## rhombohedral Bi2Sn3Te6 [R-3m, no. 166]
HSE06+D3 results
mean atomic volume: 31 Å3/atom